Relaxed structures from a DFT study of RuF4 adsorbed on Al-terminated RuAl(100) precovered with 7.4 C per nm²

They can include metastable forms and reference structures, such as a clean host or a free molecule. Learned potentials proposed many of the starting structures, and made any amorphous part.

A slab (Al48C8F4Ru37), relaxed in rev-vdW-DF2 with the first 48 atoms held:
97
Lattice="10.7907 0 0 -4.1503 9.9606 0 0 0 25" pbc="T T F"
Al 0 0 6
Al 4.15 0.83 6
Al 8.3 1.66 6
Al 1.66 2.49 6
Al 5.81 3.32 6
Al -0.83 4.15 6
Al 3.32 4.98 6
Al 7.471 5.81 6
Al 0.83 6.64 6
Al 4.98 7.471 6
Al -1.66 8.3 6
Al 2.49 9.131 6
Ru 2.075 0.415 7.496
Ru 6.225 1.245 7.496
Ru -0.415 2.075 7.496
Ru 3.735 2.905 7.496
Ru 7.886 3.735 7.496
Ru 1.245 4.565 7.496
Ru 5.395 5.395 7.496
Ru -1.245 6.225 7.496
Ru 2.905 7.056 7.496
Ru 7.055 7.886 7.496
Ru 0.415 8.716 7.496
Ru 4.565 9.546 7.496
Al 0 0 8.993
Al 4.15 0.83 8.993
Al 8.3 1.66 8.993
Al 1.66 2.49 8.993
Al 5.81 3.32 8.993
Al -0.83 4.15 8.993
Al 3.32 4.98 8.993
Al 7.471 5.81 8.993
Al 0.83 6.64 8.993
Al 4.98 7.471 8.993
Al -1.66 8.3 8.993
Al 2.49 9.131 8.993
Ru 2.075 0.415 10.489
Ru 6.225 1.245 10.489
Ru -0.415 2.075 10.489
Ru 3.735 2.905 10.489
Ru 7.886 3.735 10.489
Ru 1.245 4.565 10.489
Ru 5.395 5.395 10.489
Ru -1.245 6.225 10.489
Ru 2.905 7.056 10.489
Ru 7.055 7.886 10.489
Ru 0.415 8.716 10.489
Ru 4.565 9.546 10.489
Al 1.664 2.501 11.752
Al 5.781 3.349 11.807
Al 4.975 7.444 11.78
Al -0.007 0.029 11.977
Al 4.133 0.843 11.951
Al 8.321 1.624 11.996
Al -0.877 4.159 11.997
Al 3.327 4.957 11.958
Al 7.494 5.818 12.014
Al 0.82 6.629 11.985
Al -1.661 8.293 11.994
Al 2.52 9.11 11.983
Ru 2.972 6.988 13.449
Ru 2.054 0.6 13.464
Ru 3.82 2.942 13.549
Ru 1.225 4.393 13.531
Ru 6.991 7.936 13.524
Ru 0.459 8.77 13.523
Ru 6.173 1.242 13.581
Ru -0.454 2.056 13.645
Ru 7.743 3.668 13.573
Ru 5.4 5.435 13.668
Ru -1.223 6.255 13.663
Ru 4.605 9.399 13.675
C 1.583 2.484 13.799
C 5.025 7.444 13.844
C 5.826 3.227 13.893
Al 8.278 1.533 14.93
Al 0.897 6.601 14.925
Al -1.677 8.413 14.93
Al -0.914 4.171 15.009
Al 7.566 5.896 15.032
C 1.287 9.943 15.003
Al 2.996 4.86 15.179
Al 2.73 8.731 15.24
Al 0.116 0.006 15.272
Al 3.881 1.029 15.377
C 2.084 0.226 15.73
C 3.596 3.009 15.839
C 2.714 6.789 15.784
Al 5.4 3.739 15.878
Al 4.678 6.905 15.876
Al 1.753 2.197 16.006
C 5.994 5.543 16.107
F 7.936 1.754 16.651
Ru -0.784 2.154 16.829
F -0.997 4.246 16.798
F 10.147 0.028 16.911
F 1.109 2.616 17.582
